DFT results

monoclinic zirconium oxide, technetium-for-zirconium substitution, charge +2, spin 1/2, about C1 symmetry, nucleus: O with 1 Tc at 1.98 Å and 2 Zr at 2.12 to 2.13 Å, 1.98 Å from the atom with the most spin / DD-PBE0 on HSE06 geometries / a_iso(¹⁷O): -0.36 MHz / anisotropic part b of the ¹⁷O hyperfine interaction (A∥ = a_iso + 2b): -4.50 MHz / e²qQ/h for ¹⁷O: -5.08 MHz / net unpaired spin inside the atomic Voronoi polyhedron: 0.013 electrons
alpha-Al2O3 [R-3c], Ca on Al's site next to Y on Al's site, charge 0, spin 1/2, about C1 symmetry, nucleus: O with 3 Al at 1.87 to 1.98 Å and 1 Ca at 2.47 Å, with the most spin / DD-PBE0 on HSE06 geometries / a_iso(¹⁷O): -55.7 MHz / anisotropic part b of the ¹⁷O hyperfine interaction (A∥ = a_iso + 2b): -106 MHz / e²qQ/h for ¹⁷O: -11.0 MHz / net unpaired spin inside the atomic Voronoi polyhedron: 0.664 electrons
monoclinic HfO2 [P21/c], Al on Hf's site next to Si on Hf's site, charge 0, spin 1/2, about C1 symmetry, nucleus: O with 1 O at 2.13 Å and 3 Hf at 2.14 to 2.20 Å, with the most spin / HSE06 (remark: a lower, rearranged state exists) / a_iso(¹⁷O): -82.1 MHz / anisotropic part b of the ¹⁷O hyperfine interaction (A∥ = a_iso + 2b): -93.8 MHz / e²qQ/h for ¹⁷O: -8.40 MHz / electric field gradient asymmetry parameter: 0.12 / net unpaired spin inside the atomic Voronoi polyhedron: 0.579 electrons / spin-up minus spin-down s occupation in the atom's PAW sphere: 0.014 electrons
ordered Hf0.5Zr0.5O2 [Pc, No. 7], gold-for-hafnium substitution, polar orthorhombic phase, Hf and Zr in alternate (001) planes, charge -2, spin 1/2, about C1 symmetry, nucleus: O with 2 Zr at 2.10 to 2.30 Å and 2 Hf at 2.15 to 2.23 Å, 4.46 Å from the atom with the most spin / HSE06 / a_iso(¹⁷O): -3.71 MHz / anisotropic part b of the ¹⁷O hyperfine interaction (A∥ = a_iso + 2b): -1.42 MHz / e²qQ/h for ¹⁷O: -1.43 MHz / electric field gradient asymmetry parameter: 0.14 / net unpaired spin inside the atomic Voronoi polyhedron: 0.008 electrons / p-orbital spin population in the atom's PAW sphere: 0.006 electrons